DFT results

compound; space group; system; method; remark; surface energy [J/m²]
trigonal Ba₂₄O₃₆ReZr₅; #147; (10-10)-oriented surface; r2SCAN meta-GGA; -; 0.82
SrRh3Ge2; P6/mmm; (21-31) surface; r2SCAN+rVV10; -; 1.77
rhombohedral Co₃Os₄; #166; (11-23)-oriented surface; r2SCAN meta-GGA; perhaps lowered by a distortion; 2.58
rhombohedral AlCdSbTe; #160; (10-14)-oriented surface; r2SCAN+rVV10; -; 0.69